Computed values

- Ti<sub>3</sub>Nb<sub>3</sub>Ge<sub>2</sub>Si (P31m), neutral niobium-on-titanium antisite (NbTi), 27 atoms per supercell, pure elements as reference: MS-B86bl (remark: doubtful: it includes the strain energy of another functional's geometry) defect formation enthalpy ΔH<sub>f</sub> 0.74 eV
- BaPtZn<sub>3</sub> (I4mm), (1 0 0) surface plane, 4.4 Å slab: HSE06 hybrid DFT (remark: doubtful: it includes the strain energy of another functional's geometry) surface energy per unit area 0.65 J/m²
- In3Ga2P2Sb3 (R3m), (11-20) surface, 4.3 Å film: r2SCAN meta-GGA ionisation energy 5.28 eV
- La2Ir4Sn3Sb (P-4m2), neutral Sn vacancy (4-fold site), 30-atom cell: DFT (PBEsol) mean density of states in a window of roughly ±0.4 eV centred on E<sub>F</sub> 0.565 states/eV per atom
- Ni<sub>3</sub>In<sub>2</sub>Bi (P-6m2), neutral bismuth-on-nickel antisite (BiNi), 36 atoms per supercell, pure elements as reference: DFT (PBEsol) defect formation enthalpy ΔH<sub>f</sub> 3.54 eV
- 2H delafossite AgAlO<sub>2</sub>, (10-10) surface plane, 12.5 Å slab: DFT (PBEsol) surface energy per unit area 1.01 J/m²
- Hf<sub>2</sub>Ti<sub>2</sub>GeSi<sub>7</sub> (C2), neutral silicon vacancy defect (VSi) (next to 3 Hf, 5 Si and 2 Ti), supercell of 24 atoms: r2SCAN meta-GGA mean density of states in a window of roughly ±0.4 eV centred on E<sub>F</sub> 0.431 states/eV per atom
- Ca<sub>2</sub>La<sub>2</sub>AlGaS<sub>8</sub> (Pm): SevenNet-l3i5 (machine-learned potential) (remark: doubtful: the cell and its end members may not have kept one structure) mixing enthalpy with respect to P21/m CaLaAlS<sub>4</sub> and P21/m CaLaGaS<sub>4</sub> 0.095 meV atom⁻¹
- Mg<sub>2</sub>Y (I4<sub>1</sub>/amd), (0 0 1) surface plane, 13.8 Å slab: r2SCAN meta-GGA mean density of states in a window of roughly ±0.2 eV centred on E<sub>F</sub> 1.004 states/eV per atom
- VMo (Pm-3m), (1 1 0) surface plane, 12.9 Å slab: r2SCAN meta-GGA mean density of states in a window of roughly ±0.2 eV centred on E<sub>F</sub> 0.850 states/eV per atom
- BeV<sub>2</sub>O<sub>6</sub> (C2), nitrogen substituting for oxygen (N<sub>O</sub>) (site 3 of 3), dopant: N, 4.17%: DFT (PBEsol) total spin moment m<sub>s</sub> of the cell 1 Bohr magnetons, max. atomic spin moment m<sub>s</sub> 0.556 Bohr magnetons
- Ba<sub>3</sub>AuAg<sub>3</sub> (C2/m), (0 0 1) surface plane, 15.9 Å slab: HSE06 hybrid DFT E<sub>vac</sub> − E<sub>F</sub> 2.46 eV